crystal; space group; case; functional; remark; result; experiment
hexagonal PtLaP; P-6m2, hexagonal; -; r²SCAN-L; -; "density of states within about 0.2 eV of the Fermi energy 0.359 states/eV per atom; Fermi velocity averaged over the Fermi surface 3.207 10⁵ m/s"; -
orthorhombic In4NAs3; Amm2, orthorhombic; lattice parameters set to In4NP3 values; PBEsol; -; density of states within about 0.2 eV of the Fermi energy 0.158 states/eV per atom; -
rhombohedral Y2PTe; R-3m, rhombohedral; -; r²SCAN; -; "density of states within about 0.2 eV of the Fermi energy 0.367 states/eV per atom; Fermi velocity averaged over the Fermi surface 6.025 10⁵ m/s; direction-averaged ωp 3.881 eV; bare in-plane plasma frequency ωp,ab 4.378 eV; c-axis unscreened plasma energy 2.617 eV; ⟨ρλ⟩ (orientational average) 20.87 10⁻¹⁶ Ω m²"; -
orthorhombic AgRh3; Cmmm, orthorhombic; lattice parameters set to Pd3Ag values; HISS; -; "density of states within about 0.2 eV of the Fermi energy 0.837 states/eV per atom; Fermi velocity averaged over the Fermi surface 5.247 10⁵ m/s"; -
orthorhombic Sn3Rh5; Cmmm, orthorhombic; -; rev-vdW-DF2; -; density of states within about 0.2 eV of the Fermi energy 0.560 states/eV per atom; -
hexagonal Zn2AuAgZr2; P-6m2, hexagonal; -; HISS; -; density of states within about 0.2 eV of the Fermi energy 0.532 states/eV per atom; -
ScHfZnCd; P4mm; -; MS0; -; "density of states within about 0.2 eV of the Fermi energy 0.724 states/eV per atom; Fermi velocity averaged over the Fermi surface 2.848 10⁵ m/s"; -
tetragonal CoW; P4/mmm, tetragonal; -; PBEsol+SOC; -; density of states within about 0.2 eV of the Fermi energy 0.642 states/eV per atom; -
tetragonal Pt3Mg2Ca; P4/mmm, tetragonal; -; WC; -; density of states within about 0.2 eV of the Fermi energy 0.312 states/eV per atom; -
hexagonal AgBaSi; P63/mmc, hexagonal; lattice parameters set to BaCuSi values; HSE06; -; density of states within about 0.2 eV of the Fermi energy 0.470 states/eV per atom; -
cubic VNb2Ti; F-43m, cubic; -; HSE06; -; "density of states within about 0.2 eV of the Fermi energy 1.472 states/eV per atom; Fermi velocity averaged over the Fermi surface 4.329 10⁵ m/s"; -
Rh; R-3m; -; r²SCAN-L; -; "density of states within about 0.2 eV of the Fermi energy 1.630 states/eV per atom; Fermi velocity averaged over the Fermi surface 3.796 10⁵ m/s; structural energy difference ΔE relative to the fcc phase 27.56 meV per atom"; -
tetragonal CuCaAsN; P4/nmm, tetragonal; -; r²SCAN+SOC; -; density of states within about 0.2 eV of the Fermi energy 0.192 states/eV per atom; -
orthorhombic Ni2PtMo; Pmm2, orthorhombic; -; r²SCAN; -; "density of states within about 0.2 eV of the Fermi energy 0.768 states/eV per atom; Fermi velocity averaged over the Fermi surface 3.730 10⁵ m/s; direction-averaged ωp 5.252 eV; ⟨ρλ⟩ (orientational average) 8.411 10⁻¹⁶ Ω m²; relative energy E_rel (reference: I-4m2 structure) 58.34 meV per atom"; -
orthorhombic Ti4SiCN2; Pmm2, orthorhombic; -; HSE06; -; density of states within about 0.2 eV of the Fermi energy 0.247 states/eV per atom; -
VB2; R-3m; +1.6% uniaxial strain along [0001]; WC; -; density of states within about 0.2 eV of the Fermi energy 0.206 states/eV per atom; -
T′-lanthanum cuprate; I4/mmm, tetragonal; +2% biaxial strain parallel to (110); HISS; -; "density of states within about 0.2 eV of the Fermi energy 0.082 states/eV per atom; strain energy 10.72 meV per atom; mean in-plane stress σ∥ (positive = tensile) 5.872 GPa"; -
Cu2Sb-type MnAlGe; P4/nmm; -; LDA; -; "density of states within about 0.2 eV of the Fermi energy 0.560 states/eV per atom; spin polarisation of the electronic states near the Fermi level -16.44 %; largest local magnetic moment (spin contribution) 2.029 μB"; ordered moment = 1.7 μB (Cu2Sb type, for Mn, M(I) site)
orthorhombic GaTi2Ge3; Amm2, orthorhombic; -; HSEsol; doubtful: the k-mesh, or the interpolation on it, may be too coarse; density of states within about 0.2 eV of the Fermi energy 0.243 states/eV per atom; -
fcc Ca; Fm-3m; +1.5% uniaxial strain along [111]; WC; -; "density of states within about 0.2 eV of the Fermi energy 1.281 states/eV per atom; Fermi velocity averaged over the Fermi surface 3.834 10⁵ m/s; direction-averaged ωp 4.341 eV; bare in-plane plasma frequency ωp,ab 4.360 eV; c-axis unscreened plasma energy 4.303 eV; ⟨ρλ⟩ (orientational average) 11.85 10⁻¹⁶ Ω m²"; -
Au2AgIn2Sn; P-4m2; -; LDA; -; density of states within about 0.2 eV of the Fermi energy 0.332 states/eV per atom; -
tetragonal RuO2 (ruthenium oxide); P42/mnm, tetragonal; +3% biaxial strain parallel to (110); rSCAN; -; density of states within about 0.2 eV of the Fermi energy 0.547 states/eV per atom; -
rhombohedral In4SSe3Te2; R3m, rhombohedral; -; r²SCAN+D4; -; density of states within about 0.2 eV of the Fermi energy 0.162 states/eV per atom; -
tetragonal Zr2Hf2CN3; P4mm, tetragonal; -; PBEsol; -; "density of states within about 0.2 eV of the Fermi energy 0.291 states/eV per atom; arithmetic mean of the Voigt and Reuss shear moduli 174.5 GPa; E_Hill 429.7 GPa; second-order elastic constant C11 486.9 GPa; second-order elastic constant C12 202.6 GPa; second-order elastic constant C13 109.0 GPa"; -